Compound	Space group	Case	Functional	Remark	Result
orthorhombic ordered Mg0.5Cd0.5Se	#33	-	DFT-r2SCAN	-	mean atomic volume 27.5 Å³ per atom
monoclinic Sr2RhHfO6	#12	-	DFT-HSE06	-	computed electronic band gap 0.54 eV
orthorhombic La2In3Bi3	#47	(112)-oriented surface	r²SCAN+rVV10	-	workfunction 3.77 eV
stannite Cu2ZnGeS4	I-42m	-	Boltzmann equation in r²SCAN	-	r2SCAN coherence fraction κ_C/(κ_P + κ_C) at room temperature 1.78 %; r2SCAN Boltzmann-transport lattice thermal conductivity anisotropy (highest/lowest direction) at room temperature 1.15; minimum over directions of the lattice thermal conductivity κ_l at room temperature from r2SCAN Boltzmann transport 8.39 W/(m·K); mean relative phonon linewidth at room temperature (r2SCAN) 2.4 %; average κ_L at room temperature (BTE, r2SCAN) 9.20 W/(m·K)
Sr5Ni2Sb	I4/mcm	-	DFT-r2SCAN	-	bulk modulus K 30 GPa
orthorhombic Er3O4Cl	#63	-	DFT-r2SCAN	-	static dielectric constant 17.8
RbMg4P3	P4/mmm	(001) surface	r²SCAN+rVV10	may be polar	surface energy σ 0.93 J m-2
trigonal InSiSe3	#162	-	r²SCAN+rVV10	-	mean atomic volume 25.0 Å³ per atom
tetragonal AsPO5	#92	-	DFT-r2SCAN	-	κ_ph,a (300 K, r2SCAN BTE) 6.13 W/(m·K); b-axis κ_l at room temperature obtained by solving the BTE with the r²SCAN functional 6.13 W/(m·K); κ_L along c at room temperature (r2SCAN-BTE) 15.52 W/(m·K); MFP below which phonons contribute 50% of κ_lat at room temperature (r²SCAN, BTE) 41.4 nm; mean κ_lat at room temperature with no phonon–isotope scattering (r2SCAN phonon BTE) 9.29 W/(m·K); four-phonon (4ph) share of scattering among the phonons responsible for heat transport at room temperature from the Peierls–Boltzmann equation in r2SCAN 8.9 %
Bi3FeO7	P21	-	Meep, on r²SCAN+U with the gap of HSE06	-	extinction ratio of the wire-grid polariser at a wavelength of 365 nm 9.2 dB; WGP transmission T (λ = 365 nm) 79 %
rhombohedral Zr8C4O3	#166	-	r²SCAN with the coupling to phonons	-	Sommerfeld constant γ from r2SCAN 14.29 mJ/(mol K²)
tetragonal Hg2SiSe4	#121	-	r²SCAN+rVV10	-	net magnetization 0.00 μB per atom